Simulation summary

| Crystal | Space group | Functional | Result | lab value |
|---|---|---|---|---|
| rhombohedral AuNi₄Mn₂Si | R3̄m | optB88-vdW | DOS within ~0.2 eV of E_F 0.688 states/eV per atom; spin polarisation near the Fermi level -26.60 %; maximum site-projected spin moment 3.266 μ_B | - |
| Nb₂CIn MAX phase | P6₃/mmc | LDA (VWN) | computed E_gap 0.00 eV | band gap 0 eV (a metal, no gap) |
| monoclinic NiCo₃GeSi₃ | Pm | DFT-LDA | DOS within ~0.2 eV of E_F 0.397 states/eV per atom | - |
| Si2N2O | Cmc21 | GGA-PBEsol | m_e* 0.45 m₀ | - |